DFT results

| Crystal | Case | Method | Remark | Result |
|---|---|---|---|---|
| amorphous InGaZnO4 quenched at 3 K/ps | Zn atom (bonded to 4 O at 1.89 to 2.06 Å) (the higher in coupling of 2 such), quenched structure 4, no defects | HSE06 on r2SCAN geometries | such values missed their lab check; a learned potential made the glass | zinc-67 quadrupolar coupling C_Q -22.3 MHz |
| amorphous In-Zn-O with In:Zn = 1:3 | Zn atom (bonded to 4 O; 3.86 Å from the defect) at an O vacancy holding two H (charge +2; as one H on metal and a hydroxyl; the missing O was bonded to 1 In and 3 Zn; nearest metals Zn at 2.0 Å, Zn at 2.3 Å, Zn at 2.4 Å, In at 2.4 Å and Zn at 3.2 Å) | HSE06 on r2SCAN geometries | such values missed their lab check; a learned potential made the glass | zinc-67 quadrupolar coupling C_Q -15.1 MHz |
| amorphous In-Ga-Zn oxide (In:Ga:Zn = 4:1:1) | Zn atom (neighbours O at 1.98, 1.99 and 2.01 Å; H at 1.61 Å; nearest metal In at 2.77 Å; 1.61 Å from the defect) at interstitial H (charge -1; as H on metal; nearest metals Zn at 1.6 Å, In at 1.8 Å, In at 3.0 Å, Ga at 3.2 Å and In at 3.2 Å) | LAK on r2SCAN geometries | such values missed their lab check; a learned potential made the glass; usually not the lowest form at this charge | zinc-67 quadrupolar coupling C_Q 20.2 MHz; asymmetry parameter of the nuclear quadrupole interaction 0.35 |
| amorphous In-Ga-Zn oxide (In:Ga:Zn = 5:1:6) | Zn atom (bonded to 5 O; 2.93 Å from the defect) at interstitial H (charge -1; as a hydroxyl; nearest metals Zn at 2.1 Å, In at 2.4 Å, Zn at 2.5 Å, Zn at 2.6 Å and Zn at 2.9 Å) | r²SCAN | such values missed their lab check; a learned potential made the glass; the structure isn't a minimum in HSE06; it may ionize in a larger cell; metals trap two of the electrons, and in HSE06 such forms are almost never as stable as charge +1; includes a lasting rearrangement of the glass; the sign means little, as η is near 1 | zinc-67 quadrupolar coupling C_Q -17.6 MHz; asymmetry parameter of the nuclear quadrupole interaction 0.90 |
| In-Ga-Zn oxide (amorphous, 1:1:2 metal atomic ratio) | Zn atom (bonded to 4 O; 2.36 Å from the defect) at interstitial H (charge +1; as a hydroxyl; nearest metals Ga at 2.3 Å, Zn at 2.4 Å, Zn at 2.5 Å, Zn at 2.6 Å and In at 3.1 Å) | HSE06 on r2SCAN geometries | such values missed their lab check; a learned potential made the glass | zinc-67 quadrupolar coupling C_Q -17.3 MHz |
| amorphous In-Zn oxide (In:Zn = 1:5) | Zn atom (bonded to 4 O; 2.98 Å from the defect) at interstitial H (charge +1; as a hydroxyl; nearest metals Zn at 2.4 Å, Zn at 2.5 Å, Zn at 2.6 Å, Zn at 2.6 Å and Zn at 2.7 Å) | LAK on r2SCAN geometries | such values missed their lab check; a learned potential made the glass; includes a lasting rearrangement of the glass | zinc-67 quadrupolar coupling C_Q -14.3 MHz |
| In-Ga-Zn oxide (amorphous, 1:3:6 metal atomic ratio) | Zn atom (bonded to 5 O; 3.50 Å from the defect) at interstitial H (charge +1; as a hydroxyl; nearest metals Ga at 2.4 Å, Zn at 2.4 Å, Ga at 2.6 Å, In at 2.9 Å and Ga at 3.1 Å) | r²SCAN | such values missed their lab check; a learned potential made the glass | zinc-67 quadrupolar coupling C_Q -26.6 MHz; asymmetry parameter of the nuclear quadrupole interaction 0.77 |
| In-Ga-Zn oxide (amorphous, 1:3:2 metal atomic ratio) | Zn atom (bonded to 4 O; 3.06 Å from the defect) at interstitial H (charge +1; as a hydroxyl; nearest metals Zn at 2.4 Å, Ga at 2.4 Å, In at 2.7 Å, Zn at 3.1 Å and In at 3.1 Å) | r²SCAN | such values missed their lab check; a learned potential made the glass | zinc-67 quadrupolar coupling C_Q -13.4 MHz; asymmetry parameter of the nuclear quadrupole interaction 0.72 |